Calculated properties

With r²SCAN, we obtain for Zr2Mo3Ir intermetallic (P63/mmc, No. 194) a calculated energy band gap of 0.00 eV.
With r²SCAN, we obtain for LaCo2Cu intermetallic (R3m, No. 160) a n(La 5d) per atom summed over filled states of 2.3, a centre of gravity of the occupied La 5d states with respect to the Fermi energy of -2.20 eV, a n(La 4f) per atom summed over filled states of 0.2, a centre of gravity of the occupied La 4f states with respect to the Fermi energy of -1.78 eV, a n(Co 3d) per atom summed over filled states of 7.8 and a centre of gravity of the occupied Co 3d states with respect to the Fermi energy of -2.30 eV.
With r²SCAN, we obtain for La5ZnPb3 intermetallic (P63/mcm, No. 193) a rigidity modulus of 21.1 GPa, an elastic modulus of 55.3 GPa, a Poisson ratio of 0.31, a density of 7.88 g/cm^3, a bulk modulus B of 47.3 GPa and an elastic anisotropy (universal index) of 0.16.
Calculations on La3Rh2Ir intermetallic (C2/m, No. 12) with r²SCAN yield an interband part of Im ε(ω) at a photon energy of 0.5 eV of 38, an interband part of Im ε(ω) at a photon energy of 0.75 eV of 28, an interband part of Im ε(ω) at a photon energy of 1 eV of 19, an interband part of Im ε(ω) at a photon energy of 1.25 eV of 19, an interband part of Im ε(ω) at a photon energy of 1.5 eV of 19 and an interband part of Im ε(ω) at a photon energy of 2 eV of 14.
With r²SCAN, we obtain for YbCuGa3 (C2/m) a real part ε1 of the complex permittivity for 633 nm light of -0.84 and an imaginary dielectric function ε2(633 nm) of 22.
With r²SCAN, we obtain for LuRh3B (Pm-3m) an absorption cross section per particle volume (C_abs/V) for a small sphere immersed in water, 400 to 700 nm of 10 μm²/μm³ and an absorption cross section per particle volume (C_abs/V) for a small sphere immersed in water, 700 to 1350 nm of 3.6 μm²/μm³.
With r²SCAN, we obtain for Ag3PO4 (R3c, No. 161) an elastic stiffness C11 of 105 GPa, an elastic stiffness C12 of 81.9 GPa, an elastic stiffness C13 of 71.4 GPa, an elastic stiffness C33 of 88.0 GPa, an elastic stiffness C44 of 15.4 GPa and an elastic stiffness C14 of 5.3 GPa.
With r²SCAN, we obtain for 237Np Mössbauer spectroscopy of Ba3Cr2NpO9 (barium chromium neptunium oxide) (P-3m1, No. 164) a Np IS vs. NpAl2 of -60 mm/s.
With r2SCAN shifted to the HSE06 gap, we obtain for CaAg6F8 (calcium silver fluoride) (R-3, No. 148) a refractive index perpendicular to the c axis at 589 nm of 1.87 and a refractive index n in the crystallographic c direction at λ = 589 nm of 1.88.
Calculations on Sr3Lu4O9 (strontium lutetium oxide) (R32, No. 155) with r2SCAN shifted to the HSE06 gap yield a lowest photon energy with direct absorption coefficient α_dir ≥ 1 μm⁻¹ of 4.81 eV, a calculated offset of the absorption onset above the band gap of 0.10 eV, a lowest photon energy with direct absorption coefficient α_dir ≥ 10 μm⁻¹ of 5.44 eV, a direct optical absorption coefficient α at λ = 589 nm of 0.00 per μm and an ideal solar conversion efficiency of a 0.5 micron thick PV cell without phonon-assisted absorption of 0.0 %.
With r2SCAN+rVV10, we obtain for Tl2HfO3 (P21/m) a hole effective mass at 2° from the c* axis of 0.47 m_e, a mh* along b of 1.7 m_e and a hole effective mass at 2° from the a axis of 3.2 m_e.
With HSE06, we obtain for InTaVO6 (indium tantalum vanadium oxide) (C2/c, No. 15) a size of the largest magnetic moment inside any vanadium atomic sphere of 0.78 μB.